Within r2SCAN meta-GGA, Ti2Ta3Al2C3 [R-3m] is found to have a bulk modulus of 194 GPa. Within r2SCAN meta-GGA, Lu3Ru9Be2B4 [P6/mmm] is found to have a bulk modulus of 209 GPa.